Simulation summary

At the r2SCAN level, Sr2IrNbO6 in C2/m shows a first-order pressure coefficient of the electronic gap of 11.5 meV/GPa, a calculated volume deformation potential of the band gap a_V of -2.18 eV, a calculated direct-gap volume deformation potential a_V of -1.98 eV and a modulus of hydrostatic compression of 189 GPa.
At the r2SCAN level, SrPdGa intermetallic in P63/mmc, No. 194 shows an energy width ΔE of the hyperbolic window of 0.29 eV and a mean interband ε″ (800–2500 nm) of 21.
At the r2SCAN level, lanthanum silver tantalum oxide (LaAgTa2O7) in I-4m2, No. 119 shows a Ta-site V_zz of -10.5 ×10²¹ V/m², a tantalum electric field gradient (EFG) asymmetry parameter of 0.06, a Ta quadrupolar coupling magnitude of 807 MHz and a Ta NQR frequency ν_NQR (highest line) of 173 MHz.
At the r²SCAN+U level, potassium cerium actinium oxide (K4CeAc3O8) in R-3m, No. 166 shows an average electron effective mass of 0.45 m_0.
At the r²SCAN+U level, Li5Ni3Sn2O10 in P-1 shows an average Bader charge of Li of 0.90 e, an average Bader charge of Ni of 1.33 e, an average Bader charge of Sn of 2.50 e and an average Bader charge of O of -1.35 e.
According to r2SCAN, Sc2HfZn6 in P6/mmm has a plasma energy of 4.71 eV, a Fermi-surface rms average of v_F of 5.14 ×10⁵ m/s, a resistivity–mean free path product (ρλ) of 12.2 ×10⁻¹⁶ Ω m², a ħω_p,min of 3.88 eV, a largest principal plasma frequency of 6.05 eV and a ρ × λ (best axis) of 7.70 ×10⁻¹⁶ Ω m².
At the r2SCAN level, MgCuGe in I4/mmm shows a number of 3d electrons per copper atom in filled states of 9.7, a barycentre of the filled part of the Cu 3d band referenced to the Fermi energy of -3.82 eV, a number of 4s electrons per germanium atom in filled states of 1.7, a barycentre of the filled part of the Ge 4s band referenced to the Fermi energy of -8.94 eV, a number of 4p electrons per germanium atom in filled states of 3.8 and a barycentre of the filled part of the Ge 4p band referenced to the Fermi energy of -3.29 eV.
According to r2SCAN, Zr6Ge2B in P-62m, No. 189 has a mean atoms-in-molecules (AIM) basin volume for Zr of 17.3 Å³, a mean atoms-in-molecules (AIM) basin volume for Ge of 25.2 Å³ and a mean atoms-in-molecules (AIM) basin volume for B of 17.3 Å³.
At the r²SCAN+rVV10 level, C15H9ClN4O in P-1, No. 2 shows a C–Cl nearest-neighbor distance of 1.74 angstrom.
At the r²SCAN+rVV10 level, SnAs4Se7 in P-3m1, No. 164 shows an average Bader charge of Sn of 0.92 e, an average Bader charge of As of 0.61 e and an average Bader charge of Se of -0.48 e.
At the r2SCAN level, palladium tin selenide (Pd7SnSe2) in I4/mmm, No. 139 shows an unscreened intraband plasma energy of 3.77 eV, a minimum Drude plasma frequency over polarization directions of 3.49 eV, a Q_LSP (−ε′/ε″) at 633 nm of 0.38, a solar absorptance of an opaque sample of 40 %, a daylight transmittance of a 10 nm film of 33 % and an energy width ΔE of the hyperbolic window of 0.00 eV.
According to r²SCAN+U, BiMn3(BO3)4 in C2, No. 5 has an elastic shear modulus of 58.4 GPa, a Young's modulus E of 155 GPa, a Poisson's ratio ν of 0.33, a crystallographic density D_x of 4.93 g/cm3, a modulus of hydrostatic compression of 133 GPa and an elastic anisotropy index Aᵁ of 1.1.
At the r²SCAN+rVV10 level, NaSrPS4 in P21/m, No. 11 shows a valence-band separation E_v1 − E_v2 of 0.12 eV.
At the r2SCAN level, Ta4CrFe3 intermetallic in P4/mmm, No. 123 shows an incompressibility of 213 GPa.
At the HSE06 level, C38H12F10N4 in P-1, No. 2 shows a calculated min. direct gap of 2.11 eV and a calculated band gap with SOC of 1.97 eV.
According to r2SCAN, barium aluminum tin silicide (Ba3Al2SnSi) in Imm2, No. 44 has a first-neighbor distance r(Al–Al) of 2.57 angstrom, an Al–Si nearest-neighbor distance of 2.60 angstrom, an Al–Sn nearest-neighbor distance of 2.72 angstrom, a Ba–Al nearest-neighbor distance of 3.49 angstrom and a Ba–Sn nearest-neighbor distance of 3.59 angstrom.
At the r²SCAN+rVV10 level, SrAg3Se3 in R-3 shows a dip position in the reflection spectrum of 730 nm and a R at the reflectance dip of 3 %.
At the r2SCAN level, Ba2AuGa in P21/m shows a maximum ρλ over the transport axes of 112 ×10⁻¹⁶ Ω m².
According to r2SCAN, Mg2IrPt intermetallic in P4/mmm, No. 123 has a mean atoms-in-molecules (AIM) basin volume for Mg of 4.9 Å³, a mean atoms-in-molecules (AIM) basin volume for Ir of 25.2 Å³ and a mean atoms-in-molecules (AIM) basin volume for Pt of 25.1 Å³.
At the r2SCAN level, TaV2W3Mo6 in Cmmm shows an imaginary part of the interband dielectric function at 0.5 eV of 66, an imaginary part of the interband dielectric function at 0.75 eV of 45, an imaginary part of the interband dielectric function at 1 eV of 38, an imaginary part of the interband dielectric function at 1.25 eV of 36, an imaginary part of the interband dielectric function at 1.5 eV of 34 and an imaginary part of the interband dielectric function at 2 eV of 26.
At the r2SCAN level, titanium palladium arsenide (Ti2Pd8As) in Immm, No. 71 shows an imaginary part of the interband dielectric function at 3 eV of 20 and an imaginary part of the interband dielectric function at 5 eV of 7.3.
At the r²SCAN+U shifted to the HSE06 gap level, SrCaFeNbO6 in F-43m, No. 216 shows a photon energy at which the direct absorption coefficient reaches 10 μm⁻¹ of 4.47 eV, a direct-transition absorption coefficient α(589 nm) of 0.00 per μm and an ideal solar cell efficiency for a 0.5 μm thick absorber with direct absorption only of 0.8 %.
At the r2SCAN level, YbRh3B2 in P6/mmm shows an average Bader charge of Yb of 1.42 e, an average Bader charge of Rh of -0.44 e and an average Bader charge of B of -0.05 e.
According to r²SCAN+rVV10, platinum tin sulfide (PtSnS4) in P2/m, No. 10 has an elastic shear modulus of 27.6 GPa, a Young's modulus E of 68.1 GPa, a Poisson's ratio ν of 0.23, a crystallographic density D_x of 5.85 g/cm3, a modulus of hydrostatic compression of 26.9 GPa and an elastic anisotropy index Aᵁ of 6.2.
According to r2SCAN, Sn4As3P in P4/mmm, No. 123 has an electronic density of states N(E_F) with SO coupling of 0.34 per eV per atom.
At the r2SCAN level, HgAlF5 in Immm shows a distance to the convex hull of 46 meV atom⁻¹, an E_coh of 4.06 eV per atom, a crystallographic density D_x of 5.57 g/cm3 and a formation energy E_f calculated with spin–orbit coupling (SOC) of -2.847 eV per atom.
According to r²SCAN+U, sodium manganese fluoride (Na3MnF6) in P21/c, No. 14 has a N_V (300 K) of 2e+21 per cm³, a spacing between the uppermost valence band and the next one of like spin of 0.00 eV and a separation of the valence-band edges of the two spin channels of 2.19 eV.
According to r2SCAN, WMnFe4 intermetallic in F-43m, No. 216 has a small-sphere absorption in water over the 400–700 nm range of 10 μm²/μm³ and a small-sphere absorption in water over the 700–1350 nm range of 3.5 μm²/μm³.
At the r²SCAN+rVV10 level, Y(HSeO3)(SeO3)·2H2O in P212121, No. 19 shows a calculated energy gap of 5.05 eV.
At the r²SCAN+U+rVV10 level, lithium iron chloride (Li2Fe2Cl7) in C2/m, No. 12 shows an electron effective mass along a direction 5° from [001] of 1.1 m_0 and an electron effective mass at 5° from the normal to the bc plane of 21 m_0.
According to r2SCAN, TiNi2In5 in I4/mmm has a formation enthalpy of -0.12 eV per atom.
According to r2SCAN, Ti6InSn in Pm-3 has a calculated band gap with SOC of 0.00 eV.